Calculated properties

Compound, Symmetry, System, Functional, Remark, Result
Rh3V, P63/mmc, -, revTPSS, -, N(E) within ~0.2 eV of EF 0.616 states/eV per atom
MoAlN2, Pmma, -, LDA, doubtful: it includes the strain energy of another functional's geometry, ΔHf -1.1 eV/atom
Ti6TaZr, Amm2, -, r²SCAN, -, bulk modulus B 121 GPa
PbSrTeO6, P312, in the unit cell of SrSnTeO6, MACE-MPA-0 (machine-learned potential), -, bulk modulus B 99 GPa
SrZrSe3, Pnma, -, r²SCAN, -, lattice parameter a 9.034 Å; b-axis length 3.990 Å; c 14.57 Å; density ρ 5.256 g/cm3; average nearest-neighbor distance 2.758 Å
Li2ThBi2, P-3m1, -, HSE, -, "density ρ 7.825 g/cm3; average nearest-neighbor distance 2.930 Å; lattice parameter a 4.629 Å; c 7.591 Å; ⟨dNN⟩ (Bi site, 7-fold coordination) 3.030 Å"
ZnPb3S4, P4/mmm, -, MS-B86bl, -, directionally averaged hole effective mass (harmonic mean) 0.162 mₑ
Zn4AuHf, F-43m, -, LDA, -, N(E) within ~0.2 eV of EF 0.793 states/eV per atom
HgMg2S2Se, R3m, -, vdW-DF-cx, -, directionally averaged hole effective mass (harmonic mean) 0.309 mₑ
IrBa2O4, I4/mmm, -, r2SCAN+SOC, -, N(E) within ~0.2 eV of EF 0.438 states/eV per atom
BiSc7O4S8, I4mm, -, GGA-PBEsol, -, ΔHf -2.2 eV/atom
Ag2Rb2Cs2PAs, Pm, -, GGA-PBEsol, -, directionally averaged hole effective mass (harmonic mean) 1.315 mₑ
ScBaO6I, P312, -, HSE, -, computed bandgap energy 4.2 eV
Cu3O2, R-3m, -, r²SCAN, -, N(E) within ~0.2 eV of EF 0.264 states/eV per atom; spin polarisation in the vicinity of the Fermi level -16.22 %; G_VRH 11.91 GPa; Young's modulus (Voigt–Reuss–Hill average) 33.38 GPa; elastic stiffness coefficient c11 83.79 GPa; elastic stiffness coefficient c12 65.45 GPa
Al2Ga2Co3, R-3m, -, r²SCAN, -, N(E) within ~0.2 eV of EF 0.685 states/eV per atom
Pt2YGe2, P4/nmm, -, CHGNet 0.3.0 (machine-learned potential), -, lowest ω_opt(Γ) (< 0 if imaginary) 16.54 cm-1